Computed values

titanium cobalt nitride Ti₄Co₂N (space group Fd3̄m, cubic) / r2SCAN / maximum local magnetic moment: 0.91 μ_B / spontaneous magnetization: 0.00 T / unsigned degree of spin polarisation at EF: 0.0 % / energy of the lowest non-ferromagnetic order relative to the ferromagnetic state: -12 meV per magnetic atom